First-principles data

crystal	system	method	remark	result
Si	B-In pair (B_Si–In_Si), net charge 0 e	DFT (r2SCAN)	such values missed their lab check; the ground state's spin is unsure; one k-point can split like atoms by about 0.3 eV; the frozen core may make Si's shifts 10 to 20% too large	Si 2p binding energy shift from the defect-free crystal in the initial-state approximation, for one atom 2.6 Å from the defect centre (lower value of 2 site types at this distance) -0.03 eV; average initial-state Si 2p core-level shift (CLS, binding-energy scale) from pristine bulk for 2 atoms in the shell 2.6 Å from the defect center, higher in value of the shell's 2 environments 0.03 eV; Si 2p binding energy shift from the defect-free crystal in the initial-state approximation, for one atom 3.2 Å from the defect centre (lower value of 2 site types at this distance) -0.49 eV; average initial-state Si 2p core-level shift (CLS, binding-energy scale) from pristine bulk for 2 atoms in the shell 3.2 Å from the defect center, higher in value of the shell's 2 environments -0.42 eV; ΔE_B(Si 2p) relative to the perfect crystal (initial state, mean of 5 atoms 3.9 Å from the defect centre) -0.04 eV; ΔE_B(Si 2p) relative to the perfect crystal (initial state, mean of 5 atoms 4.2 Å from the defect centre) -0.16 eV
4H-SiC	P-C pair (P_C–C_i), 4H polytype, -1 charge state, C site with 4 Si neighbors at 1.88–1.90 Å	DFT (r2SCAN)	such values missed their lab check; the frozen core may make Si's shifts 10 to 20% too large	initial-state Si 2p core-level binding energy shift relative to the pristine crystal for an atom 1.5 Å from the defect center -0.67 eV; initial-state Si 2p core-level binding energy shift relative to the pristine crystal for an atom 1.9 Å from the defect center -0.79 eV; initial-state Si 2p core-level binding energy shift relative to the pristine crystal for an atom 2.5 Å from the defect center -0.64 eV; initial-state Si 2p core-level binding energy shift relative to the pristine crystal for an atom 2.6 Å from the defect center -1.51 eV; initial-state Si 2p core-level binding energy shift relative to the pristine crystal for an atom 3.1 Å from the defect center -0.20 eV; initial-state Si 2p core-level binding energy shift relative to the pristine crystal for an atom 3.2 Å from the defect center -0.29 eV
low quartz (SiO2)	B-P pair (B_Si–P_Si), net charge 0 e	DFT (r2SCAN)	such values missed their lab check	initial-state Si 2p core-level binding energy shift relative to the pristine crystal for an atom 4.7 Å from the defect center 0.37 eV; initial-state O 1s core-level binding energy shift relative to the pristine crystal for an atom 4.8 Å from the defect center -0.04 eV